Calculated properties

Compound, Space group, System, lab value, Functional, me* [m_0]
InGa3Se3S, P3m1, at 2 GPa, -, LDA+SOC, 0.09
beta-quartz silicon(IV) oxide, -, +4.5% (0001) biaxial strain, "SiO2 (amorphous): electron mass 0.5 m_e (film, tunnelling effective mass, thermally grown thin oxide, Fowler-Nordheim tunnelling)", MS2, 0.50
GeSi4C5, R3m, -, -, GFN1-xTB (tight binding), 0.64
indium yttrium aluminum nitride InYAl₂N₄, P3m1, -, -, revPBE, 0.22